crystal  symmetry  method  result
calcium fluorovanadate  P-1  r²SCAN  distance between the nearest vanadium and oxygen atoms 1.69 Å; distance between the nearest calcium and fluorine atoms 2.32 Å; distance between the nearest calcium and oxygen atoms 2.32 Å
ErNaO2  C2/c  r²SCAN  distance between the nearest erbium and oxygen atoms 2.25 Å; distance between the nearest sodium and oxygen atoms 2.37 Å
C14 TaCo2  P63/mmc  r²SCAN  nearest-neighbour spacing d(Co–Co) 2.34 Å; distance between the nearest tantalum and cobalt atoms 2.75 Å
AuBi3O6  P2/m  r²SCAN  distance between the nearest gold and oxygen atoms 2.00 Å; distance between the nearest bismuth and oxygen atoms 2.23 Å
CoCuBaF6  C2  r2SCAN+U  distance between the nearest copper and fluorine atoms 1.91 Å; distance between the nearest cobalt and fluorine atoms 2.00 Å; distance between the nearest barium and fluorine atoms 2.60 Å
SrBaNF  R3m  r²SCAN  distance between the nearest strontium and nitrogen atoms 2.62 Å; distance between the nearest barium and nitrogen atoms 2.65 Å; distance between the nearest strontium and fluorine atoms 2.68 Å
Sb3SeS3  P-1  r2SCAN+rVV10  distance between the nearest antimony and sulfur atoms 2.46 Å; distance between the nearest antimony and selenium atoms 2.59 Å
Cs2ZrSe3  Cmcm  r2SCAN+rVV10  distance between the nearest zirconium and selenium atoms 2.48 Å; distance between the nearest cesium and selenium atoms 3.59 Å